First-principles data

[HISS] low-density amorphous InGaZnO4 (mass density 5.53 g/cm³) containing an O_i defect, where the defect of charge 0 is a peroxide species, first O coordinated to Ga at 1.87 Å and Zn at 1.95 Å, second to Zn at 1.96 and 2.19 Å (remark: a learned potential made the glass; not checked against measurements, and a related check on crystals missed; one site in one model; includes a lasting rearrangement of the glass): (0/-2) defect level below the bottom of the conduction band = 1.43 eV, (0/-2) defect level above the top of the valence band = 2.13 eV